InLa2O2 in I4/mmm by optPBE-vdW => theoretical VBM–CBM gap 0.00 eV